DFT results

We ran GGA-PBEsol on tetragonal KCeRu₂O₆ [P4/mmm, #123] and found that its energy of formation is -1.80 eV/atom.
When trigonal Sn₂Zn₂SeTe₃ [P3m1, #156] is calculated with GGA-PBEsol, the energy of formation is -0.21 eV/atom.
We ran SevenNet-l3i5 (machine-learned potential) on tetragonal Ag₅SbO₄Te [P4/nmm, #129] and found that its energy of formation is -0.45 eV/atom.
When tetragonal YTaGe [I4/mmm, #139] is calculated with vdW-DF3-opt2 (remark: doubtful: it includes the strain energy of another functional's geometry), the energy of formation is -0.62 eV/atom.
When Rb2PbF2I4 [I4/mmm] is calculated with GGA-PBEsol, the energy of formation is -1.41 eV/atom.
When hexagonal cadmium oxide [P6₃mc, #186] is calculated with vdW-DF2, the energy of formation is -1.39 eV/atom. As measured, CdO (monteponite, Fm-3m) has a formation enthalpy of -61.7 kcal/mol (298 K).
When tetragonal PbHgTe₂ [P4/mmm, #123] is calculated with vdW-DF-C09 (remark: doubtful: it includes the strain energy of another functional's geometry), the energy of formation is -0.05 eV/atom.
We ran vdW-DF-C09 on tetragonal HfZrC₂ [P4/mmm, #123] and found that its energy of formation is -1.06 eV/atom.